DFT results

Within r²SCAN, CdCaSe2 (R-3m, No. 166) is found to have a density of 5.25 g/cm³, an energy above competing phases of 77 meV/atom and a cohesive energy of 3.52 eV/atom. Within r²SCAN, Mo5N4 (P63/mmc) is found to have a volume of 10.7 Å³/atom.